First-principles data

Calculations on BaMnAsCl in Cm, no. 8 with rev-vdW-DF2 yield an a-axis length of 7.451 angstrom, a b of 4.398 angstrom, a c-axis lattice parameter of 7.048 angstrom, a density ρ of 4.351 g/cm3, an average nearest-neighbor distance of 2.655 angstrom and a ∠(a, c) of the conventional cell of 90.32 degrees.

Calculations on CoFe2Pt in P4/mmm, no. 123 (keeping the RuFe2Pt lattice) with DFT (PBEsol) yield an average nearest-neighbor distance of 2.595 angstrom and an average Co-site bond length (12 nearest neighbors) of 2.632 angstrom.

Calculations on ZrSi2O6 in C222 with PBEsol+SOC yield a theoretical min. direct gap of 5.273 eV.

Calculations on NbSiC2 in P3m1 with optB86b-vdW yield a N(E) within ~0.4 eV of E_F of 0.244 states/eV per atom.

With r2SCAN meta-GGA, we obtain for CsCl-type IrAl an average volume per atom of 13.4 Å³ per atom.

Calculations on TaPt3SSe7 in P3m1, no. 156 with rev-vdW-DF2 yield a N(E) within ~0.4 eV of E_F of 0.321 states/eV per atom.

Calculations on SnWSe4 in P2/m, no. 10 with rev-vdW-DF2 yield an average volume per atom of 24.0 Å³ per atom.

Calculations on ordered Nb0.25Ta0.75 in Cmmm, no. 65 (keeping the NbW3 lattice) with DFT (PBEsol) yield a N(E) within ~0.2 eV of E_F of 1.262 states/eV per atom and a mean Fermi speed of 4.998 10⁵ m/s.